Computed values

formula	space group	system	method	remark	E_form [eV]
Sc4Sn3	I-43d	neutral Sc interstitial, 28-atom cell, Sn-rich	LDA	doubtful: it includes the strain energy of another functional's geometry	2.9
YScAg4	Cmmm	neutral vacancy on the Ag sublattice (next to 5 Ag, 2 Sc and 3 Y), relative to the pure elements, supercell of 36 atoms	r²SCAN	-	1.2
Al3As2Sb	Pm	neutral H interstitial, 48-atom cell, from the pure elements	optB88-vdW	doubtful: it includes the strain energy of another functional's geometry	1.4
MoGa3	P42/mnm	neutral interstitial H, 32-atom simulation cell, Ga-rich chemical potentials	r²SCAN	-	0.2
LaAgOSe	P4/nmm	neutral La interstitial, relative to the pure elements, supercell of 32 atoms	r2SCAN+D3(BJ)	-	3.5
Y3O4Cl	Cmcm	neutral vacancy on the O sublattice (site 1 of 3), relative to the pure elements, supercell of 32 atoms	mBEEF	doubtful: it includes the strain energy of another functional's geometry	7.2
Zr3IrCoNiAl3	P3	neutral Ir on the Zr site, relative to the pure elements, supercell of 27 atoms	HSE	doubtful: it includes the strain energy of another functional's geometry	1.6
HfSn4S3Se7	P3m1	neutral interstitial H, relative to the pure elements, supercell of 45 atoms	r2SCAN-L	doubtful: it includes the strain energy of another functional's geometry	0.9
Sr8PtBi5	I-4	neutral vacancy on the Bi sublattice (site 1 of 2), relative to the pure elements, supercell of 28 atoms	r²SCAN	-	1.4
ordered Hf0.8Zr0.2Se2	C2/m	neutral vacancy on the Se sublattice (site 1 of 3), relative to the pure elements, supercell of 45 atoms	MS1	doubtful: it includes the strain energy of another functional's geometry	2.9
Ca2Ir4ZnGe3	P-4m2	neutral vacancy on the Ir sublattice (site 3 of 3), relative to the pure elements, supercell of 30 atoms	r²SCAN	-	1.0
Ti5Ru6Al	Immm	neutral C interstitial, 24-atom cell, from the pure elements	GGA-PBEsol	-	1.9
ZrNb5N6	R32	neutral interstitial O, relative to the pure elements, supercell of 48 atoms	MACE-MPA-0 (machine-learned potential)	-	1.0
CuCd6InO8	P-42m	neutral interstitial Li, relative to the pure elements, supercell of 32 atoms	MACE-MPA-0 (machine-learned potential)	doubtful	-1.7
LuScTa2O8	P2	neutral vacancy on the O sublattice (next to 1 Lu, 1 Sc and 1 Ta), relative to the pure elements, supercell of 24 atoms	LAK	doubtful: it includes the strain energy of another functional's geometry	7.2
SrPt4ZnSb	P-1	neutral vacancy on the Pt sublattice (site 2 of 4), relative to the pure elements, supercell of 42 atoms	PET-MAD-S 1.6 (machine-learned potential)	-	1.7
Rb2AsP2	Fmmm	neutral vacancy on the P sublattice, relative to the pure elements, supercell of 30 atoms	LDA	doubtful: it includes the strain energy of another functional's geometry	1.3
Mg5Sc6Al	Cmmm	neutral vacancy on the Sc sublattice (next to 1 Al, 7 Mg and 6 Sc), relative to the pure elements, supercell of 36 atoms	GGA-PBEsol	-	1.5
Cd3ZnSe2Te2	R3m	neutral vacancy on the Se sublattice (site 1 of 2), relative to the pure elements, supercell of 32 atoms	r2SCAN+D4	-	3.3
TiWPt2Al4	Pmm2	neutral vacancy on the Al sublattice (site 2 of 4), relative to the pure elements, supercell of 32 atoms	LDA	doubtful: it includes the strain energy of another functional's geometry	2.6
Nb5Te	Cmmm	neutral vacancy on the Nb sublattice (site 3 of 3), 24-atom simulation cell, Nb-rich chemical potentials	PET-OMat-S (machine-learned potential)	-	2.5
WCrFeAl	F-43m	neutral Al on the W site, relative to the pure elements, supercell of 32 atoms	LDA	doubtful: it includes the strain energy of another functional's geometry	-0.1
Sn3Si4Ge7	Imm2	neutral Si on the Sn site (site 1 of 3), relative to the pure elements, supercell of 28 atoms	PET-OMAD-S (machine-learned potential)	-	-0.1
FeNi6Ga	P4/mmm	neutral Fe on the Ni site (next to 2 Fe, 2 Ga and 8 Ni), relative to the pure elements, supercell of 32 atoms	r²SCAN	-	0.3